Simulation summary

Ca<sub>2</sub>Bi<sub>2</sub>Se<sub>5</sub> (P-3m1) (lattice fixed to that of Pb<sub>2</sub>Bi<sub>2</sub>Se<sub>5</sub>) was studied in r2SCAN+rVV10, where its hole conductivity effective mass (directional harmonic mean) equals 0.709 m0.
Ba2PbTiO6 (Fm-3m) was studied in DFT-PBE (remark: doubtful), where its hole conductivity effective mass (directional harmonic mean) equals 1.158 m0.
Within DFT-PBEsol, Sr<sub>2</sub>SnS<sub>4</sub> (Ama2) is found to have a hole conductivity effective mass (directional harmonic mean) of 1.385 m0.
MgCdZnS3 (P3m1) was studied in DFT-PBEsol, where its hole conductivity effective mass (directional harmonic mean) equals 0.486 m0.